DFT results

1. Fe5Co4Si3 in P3m1: r²SCAN maximum on-site magnetic moment 2.94 Bohr magnetons, magnetic polarization J 1.44 T, magnitude of the spin polarization at the Fermi level 80 %, FM stabilisation energy against the most favourable competing order 47 meV per magnetic atom
2. β-InCl, gap: HSE06, wavelength: 589, thickness: 500: r2SCAN+rVV10 with independent particles and HSE06's gap, where absorption reaches 1 per μm (remark: by direct transitions alone, 0.09 eV above the indirect gap) absorption onset (α = 1 μm⁻¹) 2.41 eV